When monoclinic SbF<sub>5</sub> (space group #15) is calculated with r2SCAN+rVV10, the ⟨q<sub>Bader</sub>⟩(Sb) is 3.38 e and the ⟨q<sub>Bader</sub>⟩(F) is -0.68 e.

We ran r2SCAN on monoclinic PdCuAg<sub>4</sub> (space group #12) and found that its imaginary part of the interband dielectric function at 3 eV is 7.0 and its imaginary part of the interband dielectric function at 5 eV is 4.0.

When monoclinic NbVFe<sub>2</sub>Sb<sub>2</sub> (space group #6) is calculated with r2SCAN, the shear modulus is 71.4 GPa, the Young's modulus is 179 GPa, the Poisson's coefficient ν is 0.26, the crystallographic density D<sub>x</sub> is 8.20 g cm⁻³, the bulk modulus is 123 GPa and the elastic anisotropy (universal index) is 0.55.

We ran r2SCAN on tetragonal HfMn<sub>4</sub>Al<sub>8</sub> (space group #139) and found that its μ<sub>0M</sub> is 0.58 T and its spin polarization at the Fermi level is -43 %.